{"formula": "C₁₀H₁₄MnN₈O₂", "sg": "P1̄", "xc": "r2SCAN+rVV10", "C45 [GPa]": 1.1, "C46 [GPa]": -1.6, "C56 [GPa]": 2.4}
{"formula": "Sc₃PtGaAl₂Ge₂", "sg": "Amm2", "xc": "r2SCAN", "ρλ along the worst axis [×10⁻¹⁶ Ω m²]": 25.7}
{"formula": "Bi₃Te₂Cl₁₀", "sg": "P1̄", "xc": "r2SCAN+rVV10 shifted to the HSE06 gap", "calculated offset of the absorption onset above the band gap [eV]": 0.02, "lowest photon energy with direct absorption coefficient α_dir ≥ 10 μm⁻¹ [eV]": 1.78, "ideal solar cell efficiency for a 0.5 μm thick absorber with direct absorption only [%]": 19.5}
{"formula": "Ca2Pd6P", "sg": "C2/m", "xc": "r2SCAN", "shear modulus [GPa]": 31.2, "elastic modulus (E) [GPa]": 86.0, "Poisson ratio (ν)": 0.38, "crystal density [g/cc]": 7.96, "bulk modulus under hydrostatic loading [GPa]": 117, "universal anisotropy index (5G_V/G_R + K_V/K_R − 6)": 0.45}
{"formula": "YNbNi10", "sg": "Pmmm", "xc": "r2SCAN", "Y 4d partial density of states at the Fermi level per eV per Y atom": 0.25, "Nb 4d partial density of states at the Fermi level per eV per Nb atom": 0.95, "Ni 3d partial density of states at the Fermi level per eV per Ni atom": 0.72}
{"formula": "Ba₂VO₄", "sg": "P2₁/c", "xc": "r2SCAN+U", "electron effective mass along b [m0]": 2.5, "electron effective mass m_e* at 22° from a [m0]": 15, "electron effective mass m_e* at 22° from the (001) normal [m0]": 30}
{"formula": "K₃NaTl₄Br₈", "sg": "R3̄m", "xc": "r2SCAN+rVV10 shifted to the HSE06 gap", "lowest photon energy with direct absorption coefficient α_dir ≥ 1 μm⁻¹ [eV]": 4.13, "calculated offset of the absorption onset above the band gap [eV]": 0.17, "lowest photon energy with direct absorption coefficient α_dir ≥ 10 μm⁻¹ [eV]": 4.82, "direct optical absorption coefficient α at λ = 589 nm [per μm]": 0.00, "ideal solar cell efficiency for a 0.5 μm thick absorber with direct absorption only [%]": 0.0}
{"formula": "Nb₂NiSe₅", "sg": "Cmcm", "xc": "HSE06", "calculated VBM–CBM gap [eV]": 0.00}
{"formula": "GdYO₂(OH)₂", "sg": "Pm", "xc": "r2SCAN", "electron effective mass along b [m0]": 0.53, "electron effective mass m_e* at 3° from a [m0]": 0.68, "electron effective mass m_e* at 3° from the (001) normal [m0]": 0.78}
{"formula": "Ca₂Mg₂As₂O", "sg": "I4/mmm", "xc": "r2SCAN shifted to the HSE06 gap", "n_o(589 nm)": 3.24, "refractive index n in the crystallographic c direction at λ = 589 nm": 2.97}
{"formula": "Li3YBi2S6", "sg": "C2/m", "xc": "r2SCAN", "E above hull [meV/atom]": 2, "crystal binding energy relative to isolated atoms [eV atom⁻¹]": 3.87, "crystal density [g/cc]": 4.70, "formation enthalpy with spin-orbit coupling [eV atom⁻¹]": -1.210}
{"formula": "KCo(HCO₂)₃", "sg": "C2/c", "xc": "r2SCAN+U", "C11 [GPa]": 49.9, "C12 [GPa]": 24.8, "C13 [GPa]": 25.2, "C22 [GPa]": 66.4, "C23 [GPa]": 19.6, "C33 [GPa]": 41.7}
{"formula": "PMCA Cu₂ZnSnS₄", "xc": "r2SCAN", "V_zz at the Cu nucleus [×10²¹ V/m²]": 1.60, "(V_xx − V_yy)/V_zz at the Cu site": 0.42, "Cu quadrupolar coupling constant C_Q (absolute value) [MHz]": 8.51, "highest nuclear quadrupole resonance frequency of copper [MHz]": 4.38, "V_zz at the Zn nucleus [×10²¹ V/m²]": 0.36, "(V_xx − V_yy)/V_zz at the Zn site": 0.00}
{"formula": "KTl2LuF6", "sg": "I4/m", "xc": "r2SCAN", "crystal density [g/cc]": 6.45}
{"formula": "Li2CuF6", "sg": "Pnnm", "xc": "r2SCAN", "electron effective mass along b [m0]": 16, "electron mass parallel to the a-axis [m0]": 18}
{"formula": "ScCoSn", "sg": "Pnma", "xc": "r2SCAN", "C44 [GPa]": 52.0, "C55 [GPa]": 63.6, "C66 [GPa]": 53.5}
{"formula": "TaNbO₄", "sg": "P2/c", "xc": "r2SCAN", "volume-normalized absorption cross section of a small nanosphere in water (400–700 nm) [μm²/μm³]": 16, "volume-normalized absorption cross section of a small nanosphere in water (700–1350 nm) [μm²/μm³]": 5.9}
{"formula": "Zr₂Ni₂Rh₄B", "sg": "I4/mmm", "xc": "r2SCAN", "Ni quadrupolar coupling constant C_Q (absolute value) [MHz]": 2.30, "highest nuclear quadrupole resonance frequency of nickel [MHz]": 1.15, "V_zz at the Rh nucleus [×10²¹ V/m²]": -5.28, "(V_xx − V_yy)/V_zz at the Rh site": 0.50, "V_zz at the B nucleus [×10²¹ V/m²]": 0.21, "(V_xx − V_yy)/V_zz at the B site": 0.00}
{"formula": "Ca₅YPt₆", "sg": "Cmmm", "xc": "r2SCAN", "Drude plasma frequency [eV]": 4.36, "r.m.s. Fermi speed [×10⁵ m/s]": 9.27, "interconnect figure of merit ρλ [×10⁻¹⁶ Ω m²]": 25.4, "lowest plasma frequency ω_p [eV]": 4.29, "maximum plasma energy ħω_p [eV]": 4.47, "ρ_0λ along the best axis [×10⁻¹⁶ Ω m²]": 24.5}
{"formula": "LiSrNb2O6F", "sg": "I-4m2", "xc": "HSE06", "calculated VBM–CBM gap [eV]": 3.39}
{"formula": "Ba₃Bi₄", "sg": "Cmcm", "xc": "r2SCAN+rVV10", "N(E_F) with SOC [per eV per atom]": 0.28}
{"formula": "Ti2Ge", "sg": "I4/mmm", "xc": "r2SCAN", "average atomic basin volume of titanium from Bader analysis [Å3]": 12.3, "average atomic basin volume of germanium from Bader analysis [Å3]": 24.2}
{"formula": "Dy₃Cu₄Ge₄", "sg": "Immm", "xc": "r2SCAN", "imaginary part of the interband dielectric function at 0.5 eV": 36, "imaginary part of the interband dielectric function at 0.75 eV": 21, "imaginary part of the interband dielectric function at 1 eV": 14, "imaginary part of the interband dielectric function at 1.25 eV": 14, "imaginary part of the interband dielectric function at 1.5 eV": 16, "imaginary part of the interband dielectric function at 2 eV": 18}
{"formula": "ZrTiPt₂Sn₂", "sg": "Pm", "xc": "r2SCAN", "calculated VBM–CBM gap [eV]": 1.06}